First-principles data

Compound & Space group & Functional & Formation energy relative to the convex hull [meV atom⁻¹] \\
\hline
SnIn2Mg & P4/mmm, no. 123 & r2SCAN & 88 \\
NpFeI6 & P-31m, no. 162 & r2SCAN+U+rVV10 & 13 \\